Calculated properties

optB88-vdW//rev-vdW-DF2 run on dissociation of adsorbed SiI(CH3)2 into adsorbed Si(CH3)2 and I on Cu(111) (remark: not checked against measurements; an adsorbate has partly split) finished: reaction energy (each species adsorbed separately) = -0.08 eV
r2SCAN+rVV10 run on Si0.5Ge0.5(100)-(2×1), with one H on each dimer atom, etch step (*Si)2(*SiH)GeH + Cl2(g) → (*Si)(*SiH)GeHCl + *SiCl (Cl2 breaking the Ge-Si back bond), initial first coordination shell of one Ge: H at 1.54 Å and Si at 2.40, 2.41, 2.44 Å, in-plane cell area 1.22 nm² (remark: one random arrangement of the alloy) finished: zero-point correction to the adsorption energy before reaction = 0.02 eV
HSE06 ΔSCF on r2SCAN+rVV10 geometries run on amorphous Al2O3 bearing 7.2 fluorine atoms per square nanometer, C atom (bonded to H, 2 C and N; one of 2 alike) of intact adsorbed SiH3(NiPr2), adsorbate coverage of 0.90 per nm² (remark: its lab check passed, but had no case like this; one small patch, and a learned potential made the glass; the surface is metastable, as it has a lower form; a bond of the surface opens) finished: core-level C 1s binding energy (from the vacuum level of the adsorbate-free surface, calibrated to one measured line) = 292.45 eV
a mean-field microkinetic model on rev-vdW-DF2 (worse than guessing on published processes) run on thermally activated (plasma-free) ALD of CoSi on CoSi(100) exposing both Co and Si, half-cycles in the order CoCl2, Si3H8, doses: 10 Pa for 2 s then 100 Pa for 10 s, with 5 s purges (remark: this model missed its lab check; growth from the precursor alone may be false; some by-products' volatility is assumed; unlimited, CVD-like growth from an endless supply of gas, off the film's composition; the amount may depend on the film's assumed reach) finished: net Co growth per cycle (400 °C) = 41 atoms/nm², net Si growth per cycle (400 °C) = 81 atoms/nm²
DFT (r2SCAN) run on monoclinic hafnium dioxide, Nb_Hf defect, net charge +1 e finished: distance from Nb to O (the nearest O) = 1.93 Å, stretching force constant between Nb and O (the nearest O) = 10.8 eV/Å², distance from Nb to O (the 2nd nearest O) = 1.96 Å, stretching force constant between Nb and O (the 2nd nearest O) = 7.8 eV/Å², distance from Nb to O (the 3rd nearest O) = 2.06 Å, stretching force constant between Nb and O (the 3rd nearest O) = 4.5 eV/Å²
LAK ΔSCF on r2SCAN geometries run on amorphous In-Ga-Zn oxide (In:Ga:Zn = 4:2:3), defect-free (remark: such values missed their lab check; a learned potential made the glass) finished: change in the mean binding-energy difference O 1s less Ga 2p (relative to crystalline β-Ga2O3, mean over 6 quenched samples) = -0.29 eV, change in the mean binding-energy difference O 1s less Ga 2p (relative to crystalline β-Ga2O3, lowest of 6 quenched samples) = -0.35 eV, change in the mean binding-energy difference O 1s less Ga 2p (relative to crystalline β-Ga2O3, highest of 6 quenched samples) = -0.19 eV, scatter (1σ) of the change in the mean binding-energy difference O 1s less Ga 2p (over 6 quenched samples) = 0.07 eV, change in the mean binding-energy difference O 1s less In 3d (relative to crystalline In2O3, mean over 6 quenched samples) = 0.08 eV, change in the mean binding-energy difference O 1s less In 3d (relative to crystalline In2O3, lowest of 6 quenched samples) = -0.04 eV
r2SCAN+rVV10 run on H-covered Si0.75Ge0.25(001) 2×1 surface, epitaxially strained by −1.0% to match Si, reaction H* + H* → H2(g) (recombinative desorption) at neighbouring atoms of two dimers in one row (Si-H and Ge-H), 2.36 nm² supercell (remark: this method missed its lab check on barriers; one random arrangement of the alloy) finished: activation barrier = 2.03 eV, reverse barrier (from the adsorbed products) = 0.03 eV, overall barrier (largest rise from any state to a later one, desorption included) = 2.05 eV
LAK with a full core hole on r2SCAN geometries run on amorphous In-Ga oxide (In:Ga = 3:1), O atom (neighbours Ga at 1.92 Å (which has 5 O), In at 2.08 Å (5 O), In at 2.11 Å (5 O)), defect-free, quenched sample 1, 1 eV broadening, energy scale calibrated to ZnO's measured peak (remark: such values missed their lab check; a learned potential made the glass) finished: onset of the O K-edge absorption (where the cross-section reaches 0.25 Mb) = 531.57 eV, centroid of the O K-edge absorption (over 528 to 548 eV) = 538.30 eV, peak energy of the O K-edge absorption (1st of 4 peaks) = 533.0 eV, peak energy of the O K-edge absorption (2nd of 4 peaks) = 534.8 eV, peak energy of the O K-edge absorption (3rd of 4 peaks) = 538.4 eV, peak energy of the O K-edge absorption (4th of 4 peaks) = 540.6 eV